{"compound": "Mn1 Rb2 Te2", "space_group": "Ibam", "method": "DFT-HSE06", "high-frequency dielectric constant": 4.14, "refractive index": 2.03, "optical anisotropy Δn": 0.178, "normal-incidence reflectance below the band gap": 0.116, "electronic contribution to the polarizability [Å³ per formula unit]": 23.6}